First-principles data

Within r2SCAN+rVV10 with HSE06 band edges, Nb_B in hexagonal BN (remark: less sure for a partly filled d or f shell; an unsure finite-size correction; the host's gap may be too narrow) is found to have a (+/2+) thermodynamic transition level above the valence band edge of 1.54 eV and a (+/2+) thermodynamic transition level below the conduction band edge of 3.98 eV.
Within transition-state theory on HSE06-D3(BJ)//r2SCAN+rVV10, tricarbonyl(trimethylenemethane)ruthenium adsorbed on a full inhibitor layer of HCOOH (bound by HCOOH + OH* → CHO2* + H2O; 1.4 per nm²) on methylated amorphous SiO2 (a model of SiOCH), with 2.8 Si-CH3 and 1.4 OH per nm² (1.45 nm² cell) (remark: not checked against measurements; one patch of a glass that a learned potential made; the slab may have a lower form; with estimated vibrations) is found to have a log10[k_des,mol (s⁻¹)] at 150 °C of 12.1.
the reaction N(CH3)3* → CH3N(CH2)CH3* + H* on Ru(0001) was studied in rev-vdW-DF2, where its d(C–H) at the transition state for the bond being cleaved equals 1.51 Å, its TS imaginary mode frequency with a frozen slab (absolute value) equals 991 cm^-1, its net QTAIM charge on the adsorbate in the transition state equals -0.06 e and its ΔE_ZPE‡ for the forward reaction equals -0.16 eV.
Within r2SCAN+rVV10, pseudomorphic V/Ni(111) (2 ML) (remark: the program warned about an electronic state) is found to have a work function (WF) of 5.68 eV, a shortest bond from the contact layer to a substrate Ni atom of 2.51 Å, an atoms-in-molecules (AIM) charge per atom of the first layer of 0.31 e, a layer-resolved Hirshfeld spin moment per atom of the top layer, absolute value of 0.08 Bohr magnetons and a top-layer d-band center, ε_d − E_F of 0.70 eV.
Within r2SCAN+rVV10, the reaction O-H* + Hf(MeCp)2Me2 → O-Hf(MeCp)2Me* + CH4 (Hf(MeCp)2Me2 = dimethylbis(methylcyclopentadienyl)hafnium) at a full inhibitor layer of aniline (bound by aniline + OH* → C6H6N* + H2O; 4.2 per nm²) on amorphous HfO2 with 6.7 OH per nm² (1.19 nm² cell) (remark: not checked against measurements; crowded by its periodic images; from a constrained structure, not a true saddle; one patch of a glass that a learned potential made) is found to have a ΔE‡ (from the adsorbed state) of 5.09 eV.
Within r2SCAN + transition-state theory with a kT/h prefactor, Si dangling bond back-bonded to two Si and one O near the interface of the HfO₂/SiO₂/Si(001) stack (0.6 Å into the Si from interface 1, the upper (001) face of Si against SiO2, total charge 0, reaction: Si-H → bare Si + H on a nearby anion) (remark: one path at one site in one model; the products have a lower arrangement; the same calculation in HSE06 missed its lab check) is found to have a log10(k_rev/s⁻¹) with zero-point energy correction at 125 °C of 10.9 and a log10(k_rev/s⁻¹) with zero-point energy correction at 400 °C of 11.9.
Within r2SCAN on HSE06 geometries, the (Nᵢ–Hᵢ) defect complex in AlN (charge +1, spin 1/2, about C1 symmetry, nucleus: N with 4 Al at 1.85 to 1.90 Å, 2.77 Å from the atom with the most spin) (remark: in a test radical the isotropic part was over 25% off the all-electron value) is found to have an isotropic part of the nitrogen-14 hyperfine tensor of 4.49 MHz and a nitrogen-14 anisotropic hyperfine parameter (A∥ − a)/2 of 1.56 MHz.
Within binary-encounter-Bethe (BEB) theory on Hartree-Fock orbitals with an ωB97M-V threshold, gaseous Al(CF3) (name: (trifluoromethyl)aluminium) (remark: not checked against measurements) is found to have a total electron impact ionisation cross-section at 10 eV of 0.231 Å², a total electron impact ionisation cross-section at 12 eV of 0.691 Å², a total electron impact ionisation cross-section at 15 eV of 1.31 Å², a total electron impact ionisation cross-section at 20 eV of 2.36 Å², a total electron impact ionisation cross-section at 30 eV of 4.45 Å² and a total electron impact ionisation cross-section at 50 eV of 6.44 Å².
layered hexagonal (held flat) ZnO with Be on 16.7% of the cation sites (stress-free, one quasi-random Zn40Be8O48 cell) was studied in HSE06 on r2SCAN+rVV10 geometries (remark: not checked against measurements), where its relative energy (wurtzite phase = 0) equals 177.3 meV per formula unit.
Within optB88-vdW//rev-vdW-DF2, C–O bond scission in CO* to give C* and O* on Ir(111) at a precoverage of 3.9 C/nm² (simulation cell of 1.03 nm² in the surface plane) (remark: the same calculation in rev-vdW-DF2 missed its lab check on clean surfaces' barriers; the barrier may be too high, as the path starts above the reactants' lowest state; the search may have missed a lower arrangement of the layer) is found to have an energy barrier for the surface reaction from the adsorbed initial state of 3.95 eV, an activation energy of the reverse reaction from the separately adsorbed products of 1.52 eV, an apparent activation barrier, referenced to the gas-phase reactant of 1.96 eV and a change in transition-state energy from the clean surface, with both energies relative to the gas of 0.86 eV.
Within r2SCAN + Kubo-Greenwood on PBEsol geometries, Si randomly substituted for W in WC (P6̄m2, #187) (concentration 6% on the tungsten sublattice, 2.9 per 100 sites overall, frozen ions, orientationally averaged) (remark: not checked against measurements) is found to have an electrical resistivity in the T → 0 limit of 244 μΩ·cm and a concentration-normalised residual resistivity of the defects of 83 μΩ cm per % of sites.
one added water molecule (whole or as two hydroxyls) in amorphous In-Ga-Zn oxide (In:Ga:Zn = 3:1:1) (mean over sites beside voids, Fermi level at the conduction band minimum, against water vapour) was studied in DFT (r2SCAN) (remark: a learned potential made the glass; not checked against measurements, and a related check on crystals missed; without dispersion), where its formation energy (charge 0, as two hydroxyls) equals -1.17 eV and its formation energy (charge 0, as a whole molecule) equals -0.74 eV.
Within r2SCAN+rVV10, one Ne atom in borophosphosilicate glass (Si₂₈B₆P₄O₇₅, B:P:Si = 3:2:14) (solute at rest in its lowest-energy site in one amorphous cell, centred 3.09 Å from the nearest atom of the solute-free host, minimum solute–host separation r(Ne–O) = 3.09 Å) (remark: the glass is a bond-switching model) is found to have a QTAIM charge of Ne of -0.01 e, a greatest distance moved by any atom of the glass of 0.02 Å and a distortion energy of the glass matrix of 0.00 eV.
Within PBEsol + Boltzmann transport with a constant relaxation time, NiP3 (Im-3) (r2SCAN structure) (remark: the same calculation in r2SCAN missed its lab check on Hall coefficients for a constant mean free path) is found to have an ordinary Hall effect (OHE) coefficient at 295 K (weak field, negative for electrons) of 0.801 ×10⁻¹⁰ m³/C.
the reaction CoH(PF2)(PF3)2* → Co(PF2)(PF3)2* + H* on Al/Co-terminated CoAl(110) was studied in optB88-vdW//rev-vdW-DF2 (remark: the same calculation in rev-vdW-DF2 missed its lab check; the program warned about an electronic state), where its energy barrier for the surface reaction from the adsorbed initial state equals 0.11 eV.
Within hybrid DFT (HSE06), the (C_Si–C_N) defect complex in β-Si₃N₄ (P6₃/m, #176) (charge 0, spin 1/2, on the N site with 3 Si at a mean 1.73 Å, about Cs symmetry, nucleus: C with 3 N at 1.53 to 1.54 Å and 1 C at 1.55 Å, part of the defect, 1.55 Å from the atom with the most spin) is found to have an isotropic ¹³C hyperfine coupling constant of -32.4 MHz, a dipolar part of the ¹³C hyperfine interaction, (A∥ − A_iso)/2 of 0.52 MHz, a Voronoi spin population of the atom of -0.007 electrons, a PAW-sphere s spin population of the atom of -0.005 electrons and an integrated p spin density inside the atomic PAW sphere of -0.019 electrons.
Within r2SCAN+rVV10, the etch step *WF + *F → WF2(g) (the W is an adatom, and takes F from the terrace) on W(110) + 0.9 F nm⁻² (terrace) (lateral cell area of 1.13 nm²) (remark: not checked against measurements) is found to have a net reaction energy after product desorption of 6.29 eV, a surface reaction energy before product desorption of -0.23 eV and a desorption energy (E_des) of the gas-phase product of 6.52 eV.
Within DFT (r2SCAN), an O vacancy (charge +2) in amorphous 1:3:2 indium-gallium-zinc oxide (remark: not checked against measurements; a learned potential made the glass; without the cell's charged background, about 0.2 eV higher per unit of positive charge; with the core hole its sign may differ; some sites include a lasting rearrangement of the glass) is found to have an initial-state ΔE_B(O 1s) (mean for the defect's O neighbors within 4 Å, referenced to the same atoms in the defect-free cell, averaged over 19 sites) of 0.17 eV, an initial-state O 1s core-electron binding energy shift (ΔCEBE) from the same atoms in the defect-free host, averaged over O within 4 Å of the defect, minimum of 19 sites sampled of -0.01 eV and an initial-state chemical shift of the O 1s binding energy (average for neighbouring O atoms up to 4 Å from the defect, relative to their own defect-free values, upper end of the range over 19 sites) of 0.52 eV.
The reaction Hf(CH3COO)2* + 2 F* → Hf vacancy + HfF2(CH3COO)2(g) at a top Hf atom (originally bonded to 6 F) on HfF₄(100) (lateral cell area of 1.52 nm²) was studied in ωB97M-V//r2SCAN+rVV10 (remark: not checked against measurements), where its ΔE_des of the etch product equals 5.15 eV.
Within r2SCAN+rVV10, the reaction Si-O + HBr → Si-Br + H-O of one molecule with one Si-O bond in amorphous Si2N2O (at one 1.6 Å bond picked as typical, with the attacked Si bonded to 3 O and 1 N, and the leaving O to 2 Si at an angle of 145° to the bond) (remark: a learned potential made the glass; other bonds change too; the attacked bond doesn't fully break) is found to have a ZPE correction to the TS energy (relative to the gas-phase molecule and the empty glass) of 0.15 eV and a ΔZPE of reaction (vs. free molecule + bare glass) of 0.16 eV.
The mean line of the regular Ge atoms inside the amorphous GeO2 in a stack of GeO₂/Ge(111) stack was studied in PBEsol ΔSCF on HSE06 geometries (remark: one small model of the interface; includes this model's interface dipole), where its difference of the Ge 2p binding energy from that of gaseous GeH4 (the solid's counted from the valence band maximum of Ge, and the gas's from the vacuum level) equals -5.17 eV.
Within HSE06 on r2SCAN geometries, an O atom (bonded to 3 In and 1 Zn; 3.22 Å from the defect) at interstitial H (charge -1; as H on metal; nearest metals Zn at 1.7 Å, In at 1.8 Å, Ga at 2.5 Å, Zn at 3.3 Å and Zn at 3.3 Å) in InGaZnO₄ (amorphous, quench rate = 270 K/ps) (remark: such values missed their lab check; a learned potential made the glass; usually not the lowest form at this charge) is found to have a ¹⁷O QCC (C_Q) of -1.23 MHz.
A Hf atom (bonded to 5 O at 2.01 to 2.28 Å and 1 N at 2.25 Å; 1.1 Å into the amorphous HfO2 from the interface at the N face (000-1) of GaN) in a stack of HfO₂/GaN(0001) stack was studied in r2SCAN ΔSCF on HSE06 geometries (remark: atoms' shifts narrowly missed their lab check; one small model of the interface; the frozen core made Hf's shifts 21% too large in test molecules), where its Hf 4f XPS peak shift towards higher binding energy from the average position inside the amorphous HfO₂ equals -0.20 eV.
the gas-phase dissociative ionization e⁻ + F3NO → NF3 + O⁺ + 2 e⁻ was studied in ωB97M-V//ωB97X-D3(BJ) (remark: not checked against measurements; unsure, as CCSD(T) disagrees), where its E_th (thermochemical, 0 K) equals 16.68 eV.